We ran DFT-r2SCAN on an added Ir atom in organosilicate glass (SiCOH), methyl-to-silicon ratio 2:3 (q = +2, average of the lowest-energy sites of the cells) (remark: the glass is a bond-switching model) and found that its Bader charge of Ir is 0.78 e and its net spin moment is 1 μB.
When a surface Ir atom (bonded to H and 9 Ir; level with the adsorbate-free surface's top heavy atom; one of 2 alike) beside reacted PH3 (split into PH2 (on Ir) and H (on Ir)) on pristine iridium (111) substrate (θ = 0.98 nm⁻²) is calculated with r2SCAN on r2SCAN+rVV10 geometries (remark: other products may be lower), the Bader charge of Ir (ground state) is -0.04 e and the Bader charge of Ir (with the core hole, counting its charge) is -0.19 e.
When one Ir atom on free-standing monolayer h-BN with a six-atom hole (one ring) (where it lands) is calculated with r2SCAN+rVV10, the Bader charge of Ir is -0.07 e, the Hirshfeld moment of Ir is 0.94 μB, the net spin moment is 1 μB and the shortest Ir-B distance is 1.94 Å.
When one Ir atom on free-standing pristine monolayer 1H-MoS2, at 4% biaxial tension (where it lands) is calculated with r2SCAN+rVV10, the Bader charge of Ir is 0.18 e, the Hirshfeld moment of Ir is 0.48 μB, the net spin moment is 1 μB, the shortest Ir-S distance is 2.22 Å and the shortest Ir-Mo distance is 2.63 Å.
When an extra Ir atom in amorphous W4N (relaxed from the largest voids, mean over sites) is calculated with DFT-r2SCAN (remark: a learned potential made the glass), the Bader charge of Ir (at rest) is -1.20 e, the Bader volume of Ir (at rest) is 18.5 Å³, the magnetic moment of Ir (at rest) is 0.0 μB and the distance from Ir to its nearest atom (at rest) is 2.38 Å.
When iridium interstitial in amorphous Al2O3 (q = +2, average of the lowest-energy sites of the cells) is calculated with DFT-r2SCAN (remark: a learned potential made the glass), the Bader charge of Ir is 0.84 e and the net spin moment is 1 μB.
We ran DFT-r2SCAN on an interstitial Ir atom in fluorinated silicate glass (SiOF) containing 7% F (charge q = 0, average of all cells) (remark: the glass is a bond-switching model) and found that its Bader charge of Ir (at the transition state of migration) is -0.08 e, its net spin moment (at the transition state of migration) is 1 μB, its distance from Ir to its nearest atom (at the transition state of migration) is 2.02 Å and its strain energy of the glass (at the transition state of migration) is 3.24 eV.
When lone Ir atom on a substrate-free pristine GaSe single layer (in its adsorbed configuration) is calculated with r2SCAN+rVV10, the Bader charge of Ir is -0.03 e, the Hirshfeld moment of Ir is 2.02 μB, the net spin moment is 3 μB and the shortest Ir-Se distance is 2.58 Å.
We ran r2SCAN+rVV10 on one Ir atom on free-standing nanoporous graphene with a F-terminated one-ring pore (6 C atoms removed, 6 rim atoms each bonded to one F) (in its adsorbed configuration) and found that its Bader charge of Ir is 0.16 e, its Hirshfeld moment of Ir is 0.62 μB, its net spin moment is 1 μB and its shortest Ir-C distance is 1.97 Å.
When lone Ir atom on a substrate-free pristine 1H-TaS2 single layer (in its adsorbed configuration) is calculated with rev-vdW-DF2, the Bader charge of Ir is -0.25 e, the Hirshfeld moment of Ir is 0.00 μB, the net spin moment is 0 μB, the shortest Ir-S distance is 2.25 Å and the shortest Ir-Ta distance is 2.66 Å.
When substitutional Ir on the Au site at the maximum of the generalized stacking fault energy (GSFE) curve for 1/6[11-2] slip on the (111) plane in Au [Fm-3m] is calculated with DFT-r2SCAN, the Bader charge of Ir (on the site nearest the fault plane) is 0.00 e, the distance from Ir to its nearest atom (on the site nearest the fault plane) is 2.814 Å, the Bader charge of Ir (far from the fault) is 0.00 e, the distance from Ir to its nearest atom (far from the fault) is 2.872 Å and the relaxation volume (far from the fault) is -3.8 Å³.
We ran r2SCAN+rVV10 on one Ir atom on a substrate-free 1H-MoSe2 single layer with an isolated Se vacancy in the upper atomic plane of Se (adsorption minimum, atom coming from beneath the sheet) and found that its Bader charge of Ir is -0.06 e, its Hirshfeld moment of Ir is 0.59 μB, its net spin moment is 1 μB, its shortest Ir-Se distance is 2.32 Å and its shortest Ir-Mo distance is 2.68 Å.
When single Ir atom on freestanding 1T-HfSe2 monolayer with one Se vacancy in the top Se layer (adsorption minimum, atom coming from beneath the sheet) is calculated with r2SCAN+rVV10, the Bader charge of Ir is -0.90 e, the shortest Ir-Se distance is 2.47 Å and the shortest Ir-Hf distance is 2.61 Å.
When Ir_Ta in a-Ta39Al14N47 (sample mean, one value per site) is calculated with DFT-r2SCAN (remark: a learned potential made the glass), the Bader charge of Ir is -0.05 e, the Bader volume of Ir is 18.5 Å³, the magnetic moment of Ir is 0.0 μB and the distance from Ir to its nearest atom is 2.08 Å.
We ran DFT-r2SCAN on iridium interstitial in amorphous Si3N4 (charge q = 0, average of all cells) (remark: a learned potential made the glass; the guest binds to a flaw of the glass in some cells) and found that its Bader charge of Ir (at the start of migration) is -0.43 e, its net spin moment (at the start of migration) is 1 μB, its distance from Ir to its nearest atom (at the start of migration) is 2.03 Å and its strain energy of the glass (at the start of migration) is 3.96 eV.
When iridium interstitial in amorphous NbN (largest interstitial voids as initial sites, relaxed, arithmetic mean over sites) is calculated with DFT-r2SCAN (remark: a learned potential made the glass), the Bader charge of Ir (at rest) is -0.46 e, the Bader volume of Ir (at rest) is 19.4 Å³, the magnetic moment of Ir (at rest) is 0.0 μB and the distance from Ir to its nearest atom (at rest) is 2.08 Å.